Calculated properties

formula; space group; system; lab value; theory; result
As6LaY5; C2/m, monoclinic; -2% biaxial strain parallel to (010); -; DFT (r2SCAN); "longest distance from As to its first shell of neighbours 2.995 Å; strain normal to the (010) plane 1.247 %"
As4SSc4Zn; R3m, rhombohedral; -; -; DFT-PBEsol; mean electron effective mass 3.32 electron masses
Gd3InMg2; Cmmm, orthorhombic; -; -; MACE-MPA-0 (machine-learned potential); formation energy -0.25 eV per atom
C4SiTa2Ti; P3m1, trigonal; -; -; DFT-PBEsol; "elastic constant C33 231.1 GPa; elastic constant C44 57.96 GPa; Poisson's ratio (Hill average) 0.362; longitudinal speed of sound in a polycrystal 5.945 km/s; transverse speed of sound in a polycrystal 2.763 km/s; elastic Debye temperature 397.1 K"
Ba4O12TiZr3; P4/mmm, tetragonal; at a pressure of 2 GPa; -; TPSS; mean electron effective mass 0.73 electron masses
WAu5; P-62m; -1.2% biaxial strain in the (0001) plane; -; DFT (r2SCAN); "density of states within about 0.2 eV of the Fermi level 0.598 states/eV per atom; energy relative to the unstrained cell 4.960 meV/atom; mean in-plane stress, positive in tension -3.839 GPa"
PtS6Se2Zr3; P3m1, trigonal; -; -; r²SCAN+rVV10; formation energy -1.47 eV per atom
uranium diantimonide; P4/nmm, tetragonal; -; formation enthalpy -176 kJ/mol (298 K); DFT (r2SCAN); formation energy -0.51 eV per atom
bismuth chloride; Pmmn, orthorhombic; -; -; mBJ; "onset of strong absorption (10 per μm) 4.544 eV; reflectance at 589 nm 12.04 %; refractive index at 589 nm 2.063; extinction coefficient at 589 nm 0.000; refractive index at 193 nm 1.414; extinction coefficient at 193 nm 1.798"
chalcopyrite CuGaSe2; I-42d; -; band gap 1.68 eV (chalcopyrite, 300 K); hybrid DFT (HSE06); "calculated smallest direct gap 1.425 eV; median energy of the optical transitions 5.894 eV"
In5LaMn; P4/mmm, tetragonal; -; -; PET-OMat-S (machine-learned potential); "elastic constant C44 29.48 GPa; Poisson's ratio (Hill average) 0.281; longitudinal speed of sound in a polycrystal 3.482 km/s; transverse speed of sound in a polycrystal 1.921 km/s; elastic Debye temperature 216.8 K"
HgS7Zn6; R3m, rhombohedral; -; -; DFT-PBEsol; hole mass (harmonic mean over directions) 0.510 m_e
Mg2PbSe2Te; Immm, orthorhombic; uniaxial [001] strain of +0.75%; -; mTASK; mean electron effective mass 0.15 electron masses
Ba2BiKO5; Immm, orthorhombic; -; -; SG4; bulk modulus 74 GPa
NbCo2; P63/mmc; -1.5% biaxial strain in the (10-10) plane; -; hybrid DFT (HSE06); "density of states within about 0.4 eV of the Fermi level 0.481 states/eV per atom; spin polarisation near the Fermi level 1.93 %; largest spin moment on one atom 2.188 μB"
Nb5Ta4; I4/mmm, tetragonal; -; -; DFT-PBEsol; bulk modulus 195 GPa